First-principles data

| Formula | Symmetry | Case | observed | Functional | Calculated electronic band gap [eV] |
|---|---|---|---|---|---|
| VHf$_{2}$Si$_{2}$ | P4/mbm | - | - | DFT (r2SCAN) | 0.00 |
| InS | Pnnm | -3% uniaxial strain along [100] | unstrained InS (orthorhombic, Pnnm): band gap 1.9 eV | TASK | 2.48 |